Within r²SCAN, CaIr₂Al₃ (No. 63) is found to have a ρλ product along the least favorable axis of 22.1 ×10⁻¹⁶ Ω m².
Within r2SCAN+U, Cs₅Ce₂Cl₁₂ (No. 12) is found to have an E_f of -2.34 eV/atom.
Within r2SCAN+U, CaCrF₆ (No. 225) is found to have a μ_Cr of 1.63 μB.
Nb₅In (No. 123) was studied in r²SCAN, where its average Bader volume of Nb equals 18.1 Å^3 and its average Bader volume of In equals 21.2 Å^3.
Within r²SCAN, YRu₄B₄ (No. 142) is found to have a color coordinate L* of 80, a CIE a* of -1, a yellowness (b*) of 3 and a C* (CIELAB color) of 3.
La₂Pt₄GeSb₃ (No. 115) was studied in r²SCAN, where its average Bader charge of La equals 1.64 e, its average Bader charge of Pt equals -1.11 e, its average Bader charge of Ge equals 0.21 e and its average Bader charge of Sb equals 0.32 e.
Within r²SCAN, Sb₂O₃ (No. 19) is found to have a computed smallest direct gap including spin–orbit coupling (SOC) of 3.08 eV. In experiments on Sb2O3 (orthorhombic, Pccn), the optical gap is 3.3 eV.
LaNi₄In (No. 65) was studied in r²SCAN, where its spectral extent of optical hyperbolicity equals 0.00 eV and its avg. Im ε_inter for λ from 800 to 2500 nm equals 48.
YSc2Zn2 (Cmcm) was studied in r²SCAN, where its nearest-neighbour Sc–Zn distance equals 2.87 Å and its nearest-neighbour Y–Zn distance equals 3.00 Å.
Within r²SCAN, NaCuTiTeSe2 (P21/m) is found to have a Cu 3d partial density of states at the Fermi level per eV per Cu atom of 0.074, a Ti 3d partial density of states at the Fermi level per eV per Ti atom of 0.69, a Te 5s partial density of states at the Fermi level per eV per Te atom of 0.001, a Te 5p partial density of states at the Fermi level per eV per Te atom of 0.18 and a Se 4p partial density of states at the Fermi level per eV per Se atom of 0.043.
Within r2SCAN+rVV10, C₂₂H₂₄CuN₄O₄ (No. 2) is found to have a μ_Cu of 0.65 μB.
K₂NaLiS₂ (No. 72) was studied in r²SCAN, where its Vzz(S) equals 1.06 ×10²¹ V/m², its S quadrupolar asymmetry parameter ηQ equals 0.37, its magnitude of CQ(S) equals 1.78 MHz and its highest NQR transition frequency for S equals 0.911 MHz.